| Formula | Space group | System | Functional | Result |
|---|---|---|---|---|
| rhombohedral CaB2SiO6 | R-3 | point defect Ga_B, 12.5% Ga | r²SCAN | lattice constant a 4.667 Å; cell length c 15.45 Å; mean dopant–neighbour distance over the 3 closest atoms 1.807 Å; ΔV_atom/V_atom 2.779 % |
| Sn3Si5Ge8 | I-4 | - | r²SCAN | lattice constant a 5.765 Å; cell length c 22.89 Å |
| tetragonal Cd2OTe | I-42d | - | r²SCAN | lattice constant a 5.797 Å; cell length c 11.33 Å |
| Cr3Ru | P4/mmm | - | PBEsol | lattice constant a 2.841 Å; cell length c 5.855 Å |
| tetragonal Ti3NbMoAl3 | P4mm | - | r²SCAN | lattice constant a 3.858 Å; cell length c 8.720 Å |
| monoclinic Y2Au2Si3 | P21/m | - | r²SCAN | lattice constant a 4.281 Å; length of lattice vector b 6.892 Å; cell length c 9.283 Å |
| CsCuS | Cmcm | - | HSE06 | lattice constant a 5.363 Å; length of lattice vector b 14.95 Å; cell length c 5.195 Å |
| tetragonal YCoAl5 | P4/mmm | - | r²SCAN | lattice constant a 4.180 Å; cell length c 6.836 Å |